First-principles data

r2SCAN+rVV10 predicts that the reaction [C4H10O3P]H* + Hf(MeCp)2Me(OMe) → [C4H10O3P]Hf(MeCp)2(OMe)* + CH4 (Hf(MeCp)2Me(OMe) = methoxo(methyl)bis(methylcyclopentadienyl)hafnium) at a full inhibitor layer of butylphosphonic acid (bound by BuPO3H2 → PC4H10O3* + ½ H2; 5.4 per nm²), less one molecule per cell, on clean W(110) (simulation cell cross-section 1.48 nm²) (remark: the reference layer relaxed to a lower form) has a Bader partial charge on the reacting O atom in the transition-state structure of -1.48 e, a Bader partial charge on the reacting H atom in the transition-state structure of 0.48 e, a Bader partial charge on the reacting Hf atom in the transition-state structure of 2.20 e and a Bader partial charge on the reacting C atom in the transition-state structure of -0.52 e. HSE06-D3(BJ)//r2SCAN+rVV10 gives the reaction Ga* + F* + C2H6(g) → Ga(C2H5)* + HF(g) at a top Ga atom (originally bonded to 5 F) on GaF3(01-12) at its fivefold site (2.01 nm² cell) (remark: not checked against measurements; a state may be metastable) an energy of reaction for ligand uptake of 1.38 eV. r2SCAN+rVV10 on r2SCAN geometries predicts that an additional cobalt atom in the amorphous InGaZnO4 matrix (mean of per-cell minimum-energy sites) (remark: not checked against measurements; a learned potential made the glass) has a (+2/+3) triple donor level above the valence band of 0.63 eV. DFT (PBEsol) gives off-center O on Mo's site in MoSi2 [I4/mmm] (remark: not checked against measurements) a formation energy above that of the most favorable O site, at the Mo-rich extreme where the formation energy of a native defect falls to zero of 3.78 eV, a formation energy above that of the most favorable O site, at the Si-rich extreme where the formation energy of a native defect falls to zero of 0.00 eV and a defect formation energy relative to the lowest-energy O site, with chemical potentials halfway between their extremes of 0.00 eV.